1. Zr₆AlTe₂ in P31m, selenium incorporated on the tellurium sublattice (SeTe), 1/6 substitution: HSE06 electronic DOS in a window of about ±0.4 eV centered on the Fermi energy 0.565 states/eV per atom
2. EuZn₂Sn₂ in P4/nmm, (100) facet, 4.5 Å thin film: r²SCAN maximum site-projected spin moment 6.919 μ_B
3. BaAlP₂O₈ in P-3m1, neutral missing oxygen atom (VO) (4-fold site), supercell size: 36 atoms: WC electronic DOS in a window of about ±0.4 eV centered on the Fermi energy 0.404 states/eV per atom
4. Mg₃ScPt₁₂ in P4/mmm, neutral magnesium-on-platinum antisite defect (MgPt) (site 5 of 5), supercell size: 32 atoms: WC electronic DOS in a window of about ±0.4 eV centered on the Fermi energy 0.689 states/eV per atom
5. Hf₂Ru₆C in Fm-3m: LDA electronic DOS in a window of about ±0.4 eV centered on the Fermi energy 1.044 states/eV per atom
6. Ti2ZnGe3 in Amm2, (010) surface, 7.3 Å film: AM05 (remark: doubtful: the cells may differ in a second way, such as a distortion that only some of them made, so their differences needn't come from the stated change) electronic DOS in a window of about ±0.2 eV centered on the Fermi energy 0.684 states/eV per atom
7. K3OBr in P4/mbm, (100) surface, 7.3 Å film: HSE06 ionization energy 2.9 eV
8. CrB-type vanadium monoboride in Cmcm, (100) facet, 6.0 Å thin film: SCAN+rVV10 (remark: doubtful: it includes the strain energy of another functional's geometry) γ_surf 4.9 J/m²
9. CoNi₂, thin (0001)-oriented layer, parent-cubic {111} orientation, thickness of about 12 Å, with replacement of the outermost nickel by copper: BLYP magnetization M 0.8 μB per atom
10. CdZnSiO₄ in Cm, neutral missing cadmium atom (VCd) (6-fold site), supercell size: 28 atoms: HSE06 (remark: doubtful) total spin magnetic moment of the cell 2 μ_B
11. magnesium orthosilicate in Cmc2₁, molybdenum incorporated on the silicon sublattice (MoSi), 1/6 substitution: GGA-PBEsol (remark: doubtful: two programs disagree under PBEsol) maximum site-projected spin moment 1.085 μ_B
12. Si6CGe5 in Pm, H substituting for Ge (site 2 of 5), 1 in 20: LDA electronic DOS in a window of about ±0.4 eV centered on the Fermi energy 0.153 states/eV per atom